Cl substituting for Se in Mg2Zn2SeTe3 (Pm) (1 in 4) was studied in PET-OMAD-S (machine-learned potential), where its ΔE_sub equals -0.06 eV. A Bi-for-Te substitution in Hf3S5Te (P3m1) (1 of 4 replaced) was studied in r2SCAN+SOC (remark: doubtful: it includes the strain energy of another functional's geometry), where its ΔE_sub equals 1.39 eV. An Au-for-In substitution in Nb3In (Pm-3n) (12.5% Au doping) was studied in HSEsol, where its electronic DOS in a window of about ±0.4 eV centered on the Fermi energy equals 0.943 states/eV per atom. Within DFT (PBEsol), a Zn-for-Cu substitution in MgScCu2 (P4/mmm) (1 of 16 replaced) is found to have an electronic DOS in a window of about ±0.4 eV centered on the Fermi energy of 0.531 states/eV per atom. Within hybrid DFT (HSE06), a C-for-O substitution (site 2 of 8) in triclinic bismuth orthotantalate (6.25% C doping) is found to have an a of 5.636 Å, a b-axis length of 7.937 Å, a c of 7.772 Å, an avg. dopant–NN distance (2 neighbors) of 2.243 Å and a relative change in mean atomic volume of 2.848 %. ScZr2Bi (Cmcm) was studied in hybrid DFT (HSE06) (remark: doubtful: it includes the strain energy of another functional's geometry), where its enthalpy of formation equals -0.47 eV atom⁻¹. Within DFT (PBEsol), CdIn2SnP4 (I-42m) is found to have a single-crystal elastic constant C33 of 91.61 GPa, a single-crystal elastic constant C44 of 42.21 GPa, an ω_max(Γ) of the simulation cell of 336.2 cm-1, a Hill-averaged Poisson ratio of 0.295, a longitudinal acoustic velocity (polycrystalline average) of 4.727 km/s and a transverse acoustic velocity vT in polycrystalline form of 2.549 km/s. Within r2SCAN+rVV10, a Fe-for-Co substitution (site 2 of 3) in Co5Ni6Cu (Cmmm) (1 of 15 replaced) is found to have an electronic DOS in a window of about ±0.4 eV centered on the Fermi energy of 0.807 states/eV per atom, a spin polarization around the Fermi energy of -67.57 %, a net spin magnetisation per cell of 41.48 Bohr magnetons and a maximum local spin moment of 3.051 Bohr magnetons. Within MACE-MPA-0 (machine-learned potential), an Ir-for-Se substitution in β-indium(II) selenide (1 of 16 replaced) (remark: doubtful: it includes the strain energy of another functional's geometry) is found to have a ΔE_sub of 3.71 eV. Within rVV10, Pd2SeTe3 (P21) is found to have a mean nearest-neighbour distance of Te of 2.766 Å. Y3Ta6ON11 (Cm) (far pair) was studied in hybrid DFT (HSE06), where its electronic DOS in a window of about ±0.4 eV centered on the Fermi energy equals 0.170 states/eV per atom. Within rMS-RPBEl, the neutral Cu vacancy in ZrRhCuSi2 (I-4m2) (25-atom supercell, referenced to the pure elements) (remark: doubtful: it includes the strain energy of another functional's geometry) is found to have a formation energy of 0.85 eV. Within DFT (PBEsol), Mg2ZnN2 (C2/m) is found to have a B0 of 93 GPa. Within DFT (PBEsol), the neutral Pd vacancy (next to 12 Pd) in Pd7Te (Fm-3m) (32-atom host supercell) is found to have an electronic DOS in a window of about ±0.4 eV centered on the Fermi energy of 1.208 states/eV per atom. Within DFT (PBEsol), Ag7Sn3 (C2/m) is found to have a B0 of 93 GPa. Within DFT (PBEsol), a Ta-for-Nb substitution in diniobium trioxide (Nb2O3) (C2/c) (25% Ta doping) is found to have an electronic DOS in a window of about ±0.4 eV centered on the Fermi energy of 0.270 states/eV per atom. The neutral O vacancy (3-fold site) in calcium titanium trioxide (CaTiO3) (Imma) (40-atom supercell, referenced to the pure elements) was studied in r2SCAN+D3(BJ)-ATM, where its formation energy equals 5.95 eV. La2AgSi (P21/m) was studied in DFT (PBEsol), where its computed band gap equals 0.00 eV. A neutral Pt-on-In antisite in Pt4InP (P4/mmm) (24-atom cell) was studied in DFT (r2SCAN), where its mean outward NN displacement Δr around the defect equals -0.045 Å and its maximum atomic displacement in the host lattice equals 0.045 Å. Within hybrid DFT (HSE06), ScPt4In3 (C2/m) is found to have a computed band gap of 0.00 eV. The neutral Ni vacancy (5-fold site) in Ca2Ni3AlSi4 (P-4m2) (30-atom host supercell) was studied in r2SCAN+rVV10, where its electronic DOS in a window of about ±0.4 eV centered on the Fermi energy equals 0.384 states/eV per atom. The neutral N vacancy (site 2 of 8) in GaAl4B3N8 (Cm) (32-atom host supercell) was studied in hybrid DFT (HSE06), where its computed largest eigenvalue gap in the neighborhood of the Fermi level equals 1.432 eV, its computed electronic gap between occupied and empty levels equals 0.992 eV, its net spin magnetisation per cell equals 1 Bohr magnetons and its maximum local spin moment equals 0.132 Bohr magnetons. A slab cut parallel to the (11-20) plane of YbZnSn (with a thickness of about 9 Å) was studied in DFT (r2SCAN), where its WF equals 3.76 eV. Within hybrid DFT (HSE06), Mg substituting for Al in Nb2AlC MAX phase (P63/mmc) (25% Mg) is found to have an electronic DOS in a window of about ±0.4 eV centered on the Fermi energy of 0.339 states/eV per atom.